crystal, space group, system, functional, theoretical Eg (direct) [eV]
Fe1 S5 Th2, "C2/c, #15", spin polarisation off, HSE06 hybrid DFT, 1.768
Al2 Ga1 N4 Y1, "P3m1, #156", in the unit cell of ScGaAl₂N₄, GW (G0W0@PBE), 3.561
Mg2 O6 Si1 Zr1, "R3, #146", -, r2SCAN meta-GGA, 5.342
Ba3 Hf2 O9 Zr1, "P-3m1, #164", -, PW91, 3.573